Simulation summary

Ge5Pb3C6 [Cm] by DFT (PBEsol) → theoretical electronic band gap 0.00 eV
AgTlTe [P-6m2] by MACE-MPA-0 (machine-learned potential) → bulk modulus 28 GPa
titanium tantalum niobium carbide TiTaNbC3 [P-3m1] by PET-OMat-S (machine-learned potential) → formation energy from the elements -0.71 eV atom⁻¹
AgAuIn2Bi2 [F222] by r2SCAN meta-GGA → density ρ 10.56 g/cm^3, mean nearest-neighbour distance 3.000 angstrom, length of lattice vector a 5.681 angstrom, lattice constant b 9.948 angstrom, unit-cell edge length c 10.60 angstrom, Au-site bond length averaged over the 10 nearest neighbours 3.032 angstrom
HfZrCTe [P-6m2] by DFT (PBEsol) → DOS within ~0.2 eV of E_F 0.224 states/eV per atom, arithmetic mean of the Voigt and Reuss shear moduli 104.4 GPa, E_VRH 254.9 GPa, C11 268.7 GPa, C12 79.43 GPa, C13 96.26 GPa
Al4N3P [Cm] by GAM → theoretical electronic band gap 0.83 eV
cadmium zinc oxide CdZn4O5 [R3m], +3% (0001) biaxial strain, out-of-plane dimension fixed by DD-r²SCANH → theoretical electronic band gap 2.21 eV
Re2FeSn3 intermetallic [Cmmm] by HSE12s → magnetic moment 0.64 μ_B/atom
HfZrCo4 intermetallic [F-43m] by DFT (PBEsol) (remark: without LO-TO splitting) → ω_max(Γ) 321 1/cm
Ba3PCl3 [Pm-3m] by PET-OMAD-S (machine-learned potential) → bulk modulus 31 GPa
lanthanum magnesium silicide LaMg2Si2 [I4/mmm] by r2SCAN meta-GGA → DOS within ~0.2 eV of E_F 0.433 states/eV per atom, ħω_p (directional average) 4.751 eV, ab-plane unscreened plasma frequency 3.348 eV, Drude plasma energy ħω_p along the c axis 6.730 eV, mean ρ_0 × λ over crystal directions 14.80 10⁻¹⁶ Ω m², in-plane ρλ product 27.04 10⁻¹⁶ Ω m²
CoAuP [P4/nmm] by HSE06 hybrid DFT → min. optical phonon freq. at Γ (imag. as negative) 50.73 1/cm
ErCoAg intermetallic [Imma], keeping the ErCoZn lattice by HSE06 hybrid DFT → theoretical electronic band gap 0.00 eV
ZnGa2GeN4 [I-42m] by r2SCAN meta-GGA (remark: without LO-TO splitting) → ω_max(Γ) 734 1/cm
Pt3Ni2Au [P4/mmm] by r2SCAN meta-GGA → theoretical electronic band gap 0.00 eV
Ca2PdCuP2 [P-6m2] by rVV10 → DOS within ~0.2 eV of E_F 0.265 states/eV per atom
TlMgInI2Br4 [C2] by AM05 (remark: doubtful: it includes the strain energy of another functional's geometry) → formation energy from the elements -0.99 eV atom⁻¹
Fr3Cs3H2Br4 [C2/m] by DFT (PBEsol) → min. optical phonon freq. at Γ (imag. as negative) 21.43 1/cm, ⟨ε_∞⟩ 2.899, directionally averaged long-wavelength refractive index 1.703
CdIn4P4S [R3m] by r2SCAN meta-GGA → atomic volume 25.7 A^3/atom
Sr2CuO2F2 [I4/mmm] by HSE06 hybrid DFT → DOS within ~0.2 eV of E_F 0.083 states/eV per atom
Mg4SSe3 [Pm-3m], under 9 GPa by DFT (PBEsol) → min. optical phonon freq. at Γ (imag. as negative) 76.60 1/cm, average κ_L at room temperature 20.05 W m-1 K-1, average lattice thermal conductivity of the isotopically pure crystal at room temperature 20.97 W m-1 K-1
indium gallium sulfide InGaS2 [I4/mcm], keeping the InAlS2 lattice by DFT-LDA → DOS within ~0.2 eV of E_F 0.062 states/eV per atom
CdBeSSe [Pmn21] by DFT (PBEsol) → v_t (polycrystal) 2.494 km s⁻¹, Θ_D (elastic) 304.1 K
Ta2NbMo3 intermetallic [P4/mmm] by PET-OMat-S (machine-learned potential) → min. optical phonon freq. at Γ (imag. as negative) 66.63 1/cm